[DD-PBE0 on HSE06 geometries] diamond-cubic germanium, Cr interstitial, at the measured lattice, charge +1, spin 5/2, about Td symmetry, nucleus: Ge with 4 Ge at 2.45 to 2.51 Å and 1 Cr at 2.86 Å, 2.86 Å from the atom with the most spin, mean of 6 alike (remark: the isotropic part lacks core polarization): ⁷³Ge isotropic HF parameter a = -1.44 MHz, b(⁷³Ge) (hyperfine tensor with A∥ = a + 2b) = -0.62 MHz
[PBEsol on HSE06 geometries] rutile germania, Ge-site vacancy adjacent to a substitutional Si impurity at the Ge site, charge -3, spin 1/2, about C1 symmetry, nucleus: Ge with 6 O at 1.77 to 1.95 Å, 3.55 Å from the atom with the most spin (remark: the isotropic part lacks core polarization): ⁷³Ge isotropic HF parameter a = 1.30 MHz, b(⁷³Ge) (hyperfine tensor with A∥ = a + 2b) = -0.04 MHz